DFT results

tetragonal AgCrNi2 in P4/mmm, tetragonal by BLYP → mean density of states in a window of roughly ±0.2 eV centred on EF 1.019 states/eV per atom, average vF 2.980 10⁵ m/s
orthorhombic HfSi (hafnium monosilicide) in Cmcm, orthorhombic by DFT-LDA → mean density of states in a window of roughly ±0.2 eV centred on EF 0.257 states/eV per atom
tetragonal Al2Co3Cu in P4mm, tetragonal, ε_biax = -1.5% in the (001) plane by r2SCAN meta-GGA → mean density of states in a window of roughly ±0.2 eV centred on EF 0.542 states/eV per atom, spin polarization near the Fermi level -34.76 %, highest spin magnetic moment among all atomic sites 1.749 Bohr magnetons, strain energy per atom -1.575 meV/atom, ⟨σ∥⟩ (tension positive) -2.352 GPa
cubic CrGaMn2 in Fm-3m, cubic, (001) biaxial strain, ε∥ = +2.4%, ε⊥ = 0 by r2SCAN+SOC (remark: doubtful: the run may have ended in a false, metastable or unconverged electronic or spin state) → mean density of states in a window of roughly ±0.2 eV centred on EF 0.882 states/eV per atom, highest spin magnetic moment among all atomic sites 3.787 Bohr magnetons, magnitude of the largest atomic orbital magnetic moment 0.021 Bohr magnetons
W2RuNi in Pmm2, +1% uniaxial strain along [001] by AM05 (remark: doubtful: the average over energy may be far from the value at the Fermi level itself, and can even change the other way) → mean density of states in a window of roughly ±0.2 eV centred on EF 0.909 states/eV per atom
tetragonal Al3MnRh2 in P4/mmm, tetragonal, ε_biax = +3% in the (110) plane by r2SCAN+SOC → mean density of states in a window of roughly ±0.2 eV centred on EF 0.309 states/eV per atom, highest spin magnetic moment among all atomic sites 3.167 Bohr magnetons, magnitude of the largest atomic orbital magnetic moment 0.002 Bohr magnetons
hexagonal AuNiO2 in P6_3/mmc, hexagonal, with the lattice vectors of AuRhO2 by r2SCAN-L → mean density of states in a window of roughly ±0.2 eV centred on EF 0.469 states/eV per atom, spin polarization near the Fermi level 93.14 %, highest spin magnetic moment among all atomic sites 1.068 Bohr magnetons
tetragonal molybdenum digermanide, -3.6% uniaxial deformation along [100] by rSCAN → mean density of states in a window of roughly ±0.2 eV centred on EF 0.222 states/eV per atom, average vF 4.082 10⁵ m/s, strain energy per atom 19.03 meV/atom, σ (uniaxial, tension positive) -11.23 GPa
monoclinic Al5CoPt in Cm, monoclinic, with the lattice vectors of CoNiAl5 by DFT-LDA → mean density of states in a window of roughly ±0.2 eV centred on EF 0.383 states/eV per atom
Heusler MgNi2Sb by DFT-LDA → mean density of states in a window of roughly ±0.2 eV centred on EF 0.406 states/eV per atom, average vF 6.398 10⁵ m/s
CdTaN2 in P4/mmm by HSE06 hybrid DFT → mean density of states in a window of roughly ±0.2 eV centred on EF 0.201 states/eV per atom, average vF 8.190 10⁵ m/s
B2 CoGa in Pm-3m, cubic by DFT (PBEsol) (remark: doubtful: the average over energy may be far from the value at the Fermi level itself, and can even change the other way) → mean density of states in a window of roughly ±0.2 eV centred on EF 0.711 states/eV per atom, average vF 2.634 10⁵ m/s
tetragonal HfSiTi in P4/nmm, tetragonal, +2.4% uniaxial deformation along [110] by HISS → mean density of states in a window of roughly ±0.2 eV centred on EF 0.501 states/eV per atom, strain energy per atom 5.014 meV/atom, σ (uniaxial, tension positive) 4.633 GPa
rhombohedral AgAuLa2 in R3m, rhombohedral by LAK → mean density of states in a window of roughly ±0.2 eV centred on EF 1.346 states/eV per atom, average vF 1.867 10⁵ m/s
tetragonal Ta3TiW2 in P4/mmm, tetragonal by LDA (VWN) → mean density of states in a window of roughly ±0.2 eV centred on EF 1.163 states/eV per atom
hexagonal AlB2 (aluminium diboride) in P6/mmm, hexagonal by OFR2 → mean density of states in a window of roughly ±0.2 eV centred on EF 0.124 states/eV per atom